Computed values

Within LDA, Al$_{4}$Zr$_{2}$C$_{5}$ in R$\bar{3}$m is found to have a density of states N(E) averaged over approximately E$_{F}$ ± 0.4 eV of 0.169 states/eV per atom.
Within HSE, CsRbAgP in Ama2 is found to have a B$_{0}$ of 19 GPa.
Within HSE, the (010) surface of orthorhombic-I HfO2 in Pbca (5.0 Å film) is found to have an ionisation energy of 8.22 eV.
Na$_{2}$Cu$_{2}$ZrS$_{4}$(001) surface in C2/m (film thickness 19.5 Å) was studied in HSE, where its conduction band minimum below the vacuum level equals 2.28 eV.
Ba$_{3}$SrTa$_{2}$O$_{9}$ in P$\bar{3}$m1 was studied in GGA-PBEsol, where its B$_{0}$ equals 100 GPa.
VPd$_{2}$NiGe$_{2}$(100) surface in P2$_{1}$/m (film thickness 6.2 Å) was studied in GGA-PBEsol, where its work function Φ equals 4.68 eV.
Within PET-OMat-S (machine-learned potential), NaLa$_{2}$TlS$_{4}$ in P2/m is found to have an atomic volume of 28.1 A^3/atom.
HfRhCuAl(110) surface in F$\bar{4}$3m (film thickness 6.6 Å) was studied in r²SCAN, where its surface energy σ equals 1.77 J/m^2.
Within PET-OMat-S (machine-learned potential), Ni incorporated on the Al sublattice in Sr$_{3}$Al$_{2}$As$_{4}$ in C2/c (1 of 8 replaced) is found to have a substitutional energy of 1.89 eV.
WPtAu in P4/nmm was studied in PET-OMat-S (machine-learned potential), where its C$_{44}$ equals 31.45 GPa, its Poisson's ratio (Voigt–Reuss–Hill average) equals 0.379, its speed of sound (longitudinal, polycrystalline) equals 3.701 km/s, its speed of sound (shear waves, polycrystal) equals 1.634 km/s and its Debye characteristic temperature from elastic data equals 215.8 K.
Within r2SCAN+D3(BJ), Ga substituting for Hg (site 1 of 2) in Hg3ZrSe2Cl6 in P21/c (1 in 6) (remark: doubtful: this method may have relaxed the cell to another structure than the given one) is found to have a computed largest gap near E$_{F}$ of 1.785 eV and a computed gap between the highest occupied and lowest unoccupied levels of 0.230 eV.
Within HSE, a neutral Ag vacancy in Ba2AgZn4Al3 in P-4m2 (40-atom cell) is found to have a density of states N(E) averaged over approximately E$_{F}$ ± 0.4 eV of 0.427 states/eV per atom.
A neutral Si-on-Ge antisite in HfGe$_{2}$Si$_{3}$N$_{8}$ in R$\bar{3}$m (28-atom supercell, elemental reference states) was studied in HSE, where its E$_{f}$ equals -1.84 eV.
YbBr$_{2}$ in Pnnm was studied in sX-LDA (remark: 4f levels left out), where its computed minimum direct band gap equals 5.249 eV.
Within r²SCAN, a neutral In-on-Ag antisite (site 3 of 6) in Ag$_{15}$InSn$_{4}$ in P4/mmm (40-atom supercell, elemental reference states) (remark: doubtful) is found to have an E$_{f}$ of 0.11 eV.
Within r²SCAN, the (010) surface of FeNiB2 in P21/m (6.0 Å film) (remark: doubtful) is found to have a work function Φ of 5.12 eV.